DFT results

Q: What does DFT-r2SCAN give for FePtGe2 (space group Pmc21)?
A: The net magnetic moment is 0.00 μB per atom.

Task: estimate the DFT-r2SCAN result for V2Al2O7 (space group #2) (remark: the magnetic order is undecided).
Answer: net magnetic moment 0.18 μB per atom

Q: What does DFT-r2SCAN give for Ga2ZnSiO6 (space group #63)?
A: The net magnetic moment is 0.00 μB per atom.

Q: What does DFT-r2SCAN give for PtSiO4 (space group #63)?
A: The net magnetic moment is 0.00 μB per atom.

Q: What does DFT-r2SCAN give for Ti3RuO8 (space group Immm)?
A: The net magnetic moment is 0.00 μB per atom.

Task: estimate the DFT-r2SCAN result for Ru3Sr2O9 (space group #197).
Answer: net magnetic moment 0.00 μB per atom

Task: estimate the DFT-r2SCAN result for Ba3Ti2ReO12B2 (space group #46).
Answer: net magnetic moment 0.00 μB per atom

Task: estimate the DFT-r2SCAN result for YRhB2O6 (space group C2/c).
Answer: net magnetic moment 0.00 μB per atom

Q: What does r2SCAN+rVV10 give for Pt2TeSe4 (space group P-3)?
A: The net magnetic moment is 0.00 μB per atom.

Task: estimate the r2SCAN+U result for Cr2PbBaO5 (space group #3).
Answer: net magnetic moment 0.00 μB per atom

Task: estimate the DFT-r2SCAN result for ScCaCF (space group #186).
Answer: net magnetic moment 0.00 μB per atom

Task: estimate the DFT-r2SCAN result for Pt2TiGe (space group Imm2).
Answer: net magnetic moment 0.00 μB per atom

Task: estimate the DFT-r2SCAN result for VTiSb (space group #164).
Answer: net magnetic moment 0.08 μB per atom

Task: estimate the DFT-r2SCAN result for SrMg4O5 (space group P21/m).
Answer: net magnetic moment 0.00 μB per atom

Q: What does DFT-r2SCAN give for In2PtRh3Sb2 (space group #10)?
A: The net magnetic moment is 0.00 μB per atom.

Q: What does DFT-r2SCAN give for YbSiN2 (space group #14)?
A: The net magnetic moment is 0.00 μB per atom.

Q: What does DFT-HSE06 give for K2Se2O7 (space group #15)?
A: The net magnetic moment is 0.00 μB per atom.

Task: estimate the r2SCAN+rVV10 result for Fe5AsN4 (space group #82).
Answer: net magnetic moment 0.00 μB per atom

Q: What does r2SCAN+U give for Cr3V5O12 (space group I213) (remark: the magnetic order is undecided)?
A: The net magnetic moment is 0.95 μB per atom.

Task: estimate the r2SCANh result for AlGaMnTe3Se (space group #31).
Answer: net magnetic moment 0.00 μB per atom

Task: estimate the DFT-r2SCAN result for NiLa2O5 (space group #14).
Answer: net magnetic moment 0.00 μB per atom

Q: What does DFT-HSE06 give for FeMn2O3 (space group #72)?
A: The net magnetic moment is 0.00 μB per atom.

Q: What does r2SCAN+rVV10 give for MoLa3S6 (space group #11)?
A: The net magnetic moment is 0.00 μB per atom.

Task: estimate the r2SCAN+rVV10 result for CuAl2SiTe6 (space group I-4).
Answer: net magnetic moment 0.00 μB per atom

Q: What does DFT-r2SCAN give for Y5B (space group P2/c) (remark: the magnetic order is undecided)?
A: The net magnetic moment is 0.00 μB per atom.

Task: estimate the DFT-r2SCAN result for Ta4Ge (space group #14).
Answer: net magnetic moment 0.00 μB per atom

Q: What does DFT-r2SCAN give for Au4NiS3 (space group #15)?
A: The net magnetic moment is 0.00 μB per atom.

Q: What does DFT-HSE06 give for Cu2FeAlTe4 (space group P-4m2)?
A: The net magnetic moment is 0.00 μB per atom.

Q: What does DFT-r2SCAN give for ScCu5O4 (space group #164)?
A: The net magnetic moment is 0.00 μB per atom.

Q: What does DFT-r2SCAN give for MnHf2MoN2 (space group Pmma)?
A: The net magnetic moment is 0.00 μB per atom.

Task: estimate the DFT-r2SCAN result for NaNbO3 (sodium niobate) (space group #63).
Answer: net magnetic moment 0.00 μB per atom

Task: estimate the r2SCAN+U result for Ni2Gd2O5 (space group #63).
Answer: net magnetic moment 0.00 μB per atom